Computed values

Within PET-OMat-S (machine-learned potential), RhNb$_{4}$Ta$_{3}$ (space group P4/mmm) is found to have a polycrystalline shear modulus in the Voigt-Reuss-Hill approximation of 34.81 GPa, an E$_{VRH}$ of 98.31 GPa, a stiffness matrix element C11 of 236.4 GPa, a stiffness matrix element C12 of 171.9 GPa, a stiffness matrix element C13 of 152.7 GPa and a stiffness matrix element C33 of 250.8 GPa.
Bi2Sb2S2Te3Se (space group Cm) was studied in PET-OMat-S+D3(BJ) (machine-learned potential), where its polycrystalline shear modulus in the Voigt-Reuss-Hill approximation equals 16.96 GPa, its E$_{VRH}$ equals 43.35 GPa, its largest normal-mode wavenumber at the simulation cell's Brillouin-zone center equals 213.5 1/cm, its alloy formation enthalpy from the Cm parent compounds BiSbSTe$_{2}$ and BiSbSSe$_{2}$ equals 11.05 meV per atom and its ν (Hill average) equals 0.278.
AlIn3AsSb3 (space group Cm) was studied in MACE-MPA-0 (machine-learned potential), where its polycrystalline shear modulus in the Voigt-Reuss-Hill approximation equals 19.24 GPa, its E$_{VRH}$ equals 50.55 GPa, its largest normal-mode wavenumber at the simulation cell's Brillouin-zone center equals 311.5 1/cm, its alloy formation enthalpy from the I$\bar{4}$2m parent compounds In$_{4}$AsSb$_{3}$ and Al$_{4}$AsSb$_{3}$ equals -2.019 meV per atom, its ν (Hill average) equals 0.314 and its empirical Vickers hardness estimate equals 2.906 GPa.
Within PET-OMat-S (machine-learned potential), PbNa$_{2}$I$_{4}$ (space group Cmmm) is found to have a polycrystalline shear modulus in the Voigt-Reuss-Hill approximation of 6.02 GPa, an E$_{VRH}$ of 14.82 GPa and a ν (Hill average) of 0.230.